First-principles data

## SrAg5Ge2 (Immm, No. 71)
DFT (r2SCAN) results
Sr 4d contribution to N(E_F) in states per eV per Sr atom: 0.39
Ag 4d contribution to N(E_F) in states per eV per Ag atom: 0.060
Ge 4s contribution to N(E_F) in states per eV per Ge atom: 0.038
Ge 4p contribution to N(E_F) in states per eV per Ge atom: 0.57

## CdS (P42/mnm)
hybrid DFT (HSE06) results
calculated band gap E_g: 2.33 eV
measured: CdS (hexagonal, P63mc): band gap 2.42 eV

## CaCdPb (P-62m, No. 189)
DFT (r2SCAN) results
real permittivity ε′ at 633 nm: -1.2
imaginary part of the dielectric function at 633 nm: 31

## Na3PuO4(O2) (P21/c, No. 14)
DFT (r2SCAN) results
hole effective mass along the a axis: 1.6 m₀
m_h* (⊥ ab plane): 7.2 m₀
hole eff. mass (b direction): 7.9 m₀